When Sr2MgAg (R3m) is calculated with DFT-PBEsol, the formation energy is -0.11 eV per atom.
We ran DFT-PBEsol on TaZr2SiC4 (P3m1, no. 156) and found that its formation energy is -0.03 eV per atom.